DFT-PBE predicts that the Al$_{2}$Mo (010) surface in No. 65 (6.1 Å film) has a mean distance to the nearest neighbour of 2.665 Å, a distance between the film's outermost nuclei of 4.418 Å and a shortest distance between two atoms of 2.560 Å.
DFT-PBEsol gives the LaO$_{3}$Y (010) surface in No. 12 (3.8 Å film) a mean distance to the nearest neighbour of 2.183 Å, a distance between the film's outermost nuclei of 2.503 Å and a shortest distance between two atoms of 2.094 Å.
DFT-PBE predicts that the Au (110) surface in No. 229 (9.3 Å film) has a mean distance to the nearest neighbour of 2.851 Å, a distance between the film's outermost nuclei of 6.997 Å and a shortest distance between two atoms of 2.840 Å.
DFT-PBEsol predicts that the beta-CuI (10$\bar{1}$0) surface in No. 186 (10.9 Å film) has a mean distance to the nearest neighbour of 2.535 Å, a distance between the film's outermost nuclei of 8.765 Å and a shortest distance between two atoms of 2.481 Å.
rev-vdW-DF2 gives an isolated sheet of Cl$_{3}$Fe in No. 149 (1 layer) a mean distance to the nearest neighbour of 2.388 Å, a height between the outermost atoms of 2.753 Å and a lattice constant a of 6.049 Å.
DFT-PBE predicts that the GaSeTeTl (100) surface in No. 127 (4.2 Å film) has a mean distance to the nearest neighbour of 2.723 Å, a distance between the film's outermost nuclei of 2.735 Å and a shortest distance between two atoms of 2.464 Å.
DFT-r2SCAN predicts that the Al$_{2}$GaInSeTe$_{3}$ (010) surface in No. 71 (11.7 Å film) has a mean distance to the nearest neighbour of 2.800 Å, a distance between the film's outermost nuclei of 9.647 Å and a shortest distance between two atoms of 2.617 Å.
DFT-r2SCAN predicts that the corundum-type Ga$_{2}$O$_{3}$ (0001) surface (9.0 Å film) has a mean distance to the nearest neighbour of 1.878 Å, a distance between the film's outermost nuclei of 6.953 Å and a shortest distance between two atoms of 1.779 Å.
DFT-PBEsol gives the NiAs-type BiPt (10$\bar{1}$0) surface (7.6 Å film) a mean distance to the nearest neighbour of 2.777 Å, a distance between the film's outermost nuclei of 6.002 Å and a shortest distance between two atoms of 2.734 Å.
r²SCAN+D3(BJ) gives an isolated sheet of HfS$_{2}$Se$_{2}$Ti in No. 10 (2 layers) a mean distance to the nearest neighbour of 2.497 Å, a height between the outermost atoms of 9.120 Å and a mean spacing of the layers of 6.000 Å.
PBE+D3(BJ) gives an isolated sheet of In$_{2}$Te$_{3}$ in No. 166 (2 layers) a mean distance to the nearest neighbour of 2.927 Å, a height between the outermost atoms of 16.29 Å and a mean spacing of the layers of 9.383 Å.
DFT-PBEsol predicts that a (110)-cut slab of Ni (about 7 Å thick, with Pt for the outermost Ni) has a mean distance to the nearest neighbour of 2.447 Å, a height between the outermost atoms of 6.438 Å and a distance from a replaced site to the nearest atom of the rest of the film of 2.531 Å.
DFT-PBE predicts that the (010) surface of B33 ZrNi in Cmcm (5.0 Å film) has a mean distance to the nearest neighbour of 2.606 Å, a distance between the film's outermost nuclei of 2.629 Å and a shortest distance between two atoms of 2.555 Å.
DFT-PBEsol gives the AlGaInN$_{3}$ (010) surface in No. 8 (8.1 Å film) a mean distance to the nearest neighbour of 1.904 Å, a distance between the film's outermost nuclei of 6.691 Å and a shortest distance between two atoms of 1.794 Å.
PBE+D3(BJ) gives an isolated sheet of MoS$_{4}$W in No. 12 (1 layer) a mean distance to the nearest neighbour of 2.405 Å, a height between the outermost atoms of 3.143 Å, a lattice constant a of 3.157 Å and a lattice constant b of 5.469 Å.
DFT-PBEsol gives the CHfNZr (11$\bar{2}$0) surface in No. 160 (4.9 Å film) a mean distance to the nearest neighbour of 2.184 Å, a distance between the film's outermost nuclei of 3.297 Å and a shortest distance between two atoms of 2.144 Å.